DFT results

| Compound | Symmetry | Case | Functional | Result |
|---|---|---|---|---|
| SnSi2Ge3 | #119 | uniaxial strain ∥ [001]: +1% | GFN1-xTB (tight binding) | energy relative to the unstrained cell 0.476 meV/atom; uniaxial stress, positive in tension 0.622 GPa |
| Ti2TaMo3 | Cmmm | - | DFT-r2SCAN | energy of formation -0.1 eV/atom |
| Sr2MnO3 | #71 | uniaxial strain ∥ [010]: -0.5% | MS1 | density of states within about 0.2 eV of the Fermi level 0.131 states/eV per atom; spin polarisation near the Fermi level 11.22 %; largest spin moment on one atom 3.104 μB |
| AgCuCdSiSe4 | #82 | - | SevenNet-0 (machine-learned potential) | energy of formation -0.4 eV/atom |